| Compound | Space group | System | Method | Remark | Result | expt. |
|---|---|---|---|---|---|---|
| CdSnSb2 (11-20) | No. 160 | 7.1 Å slab | DFT-PBEsol | - | density of states within about 0.2 eV of the Fermi level 0.550 states/eV per atom | - |
| ordered Hf0.5Zr0.5O2 (010) | No. 7 | 10.1 Å slab | DFT-r2SCAN | - | surface energy 2.0 J/m² | - |
| TiGeO4 | Cmmm | (010) surface, 6.5 Å film | MACE-MPA-0 (machine-learned potential) | - | surface energy 0.6 J/m² | - |
| GaAl2As2Sb (11-20) | No. 156 | 8.3 Å slab | DFT-PBEsol | - | surface energy 0.6 J/m² | - |
| WMo | Cmmm | (010) surface, 9.0 Å film | DFT-PBE | - | work function 4.7 eV | - |
| ZrTaS4 | No. 164 | - | PBE+D3(BJ) | - | energy of formation -1.4 eV per atom | - |
| Mg3Zn2HgO6 | C2 | (100) surface, 4.9 Å film | PBE+U+D3(BJ) | - | ionization potential 5.9 eV | - |
| SiC7 | No. 111 | H_{C} (site 1 of 3), +0.8% biaxial strain in the (001) plane, 1/28 doping | DFT-PBE | - | substitution energy 0.5 eV | - |
| TiSiC2 | No. 156 | - | MACE-MPA-0 (machine-learned potential) | - | energy of formation -0.1 eV per atom | - |
| Sr2ZrTiO6 | No. 225 | - | PBE+U | doubtful: it includes the strain energy of another functional's geometry | energy of mixing from SrTiO3 and SrZrO3 in the Pm-3m structure -0.685 meV/atom | - |
| ordered ZnSe0.5Te0.5 (11-20) | No. 156 | 10.3 Å slab | DFT-PBEsol | - | mean distance to the nearest neighbour 2.454 Å; distance between the film's outermost nuclei 8.952 Å; shortest distance between two atoms 2.363 Å | - |
| alpha-cristobalite silica | No. 92 | neutral V_{Si}, cell size N_atoms = 24 | PBE0@PBE | - | theoretical widest gap near the Fermi level 3.721 eV; theoretical gap between filled and empty levels 2.877 eV; net spin moment of the cell 4 μB; largest spin moment on one atom 0.566 μB | undoped SiO2 (quartz, P3121): band gap 9.0 eV (approximate) |